First-principles data

formula; system; functional; remark; result
O vacancy with added H and OH near the interface of SiO2 on Si0.5Ge0.5(001) strained to Si; depth in Si0.5Ge0.5 = 0.3 Å, relative to interface 1; r²SCAN; "one site in one model; a lower structure may be missing; not checked against measurements"; "binding energy (positive if bound) relative to a free H atom and a free OH radical (charge 0 before and after) 6.67 eV; binding energy (positive if bound) relative to a free H atom and a free OH radical (Fermi level at the VBM of Si0.5Ge0.5) 6.67 eV; binding energy (positive if bound) relative to a free H atom and a free OH radical (Fermi level at mid-gap of Si0.5Ge0.5) 6.67 eV; binding energy (positive if bound) relative to a free H atom and a free OH radical (Fermi level at the CBM of Si0.5Ge0.5) 6.67 eV"
a regular C-C bond with added H and OH near the interface of SiO2 on the polar faces of 4H-SiC (model 4); 1.1 Å into the 4H-SiC from interface 1, the Si face, (0001), of 4H-SiC against SiO2; r²SCAN; "one site in one model; the defect moves or rebonds away from this site; a lower structure may be missing; a nearby site is lower; a lower state of another sort isn't counted; not checked against measurements"; binding energy (positive if bound) relative to a free H atom and a free OH radical (charge +2 before and after) 5.01 eV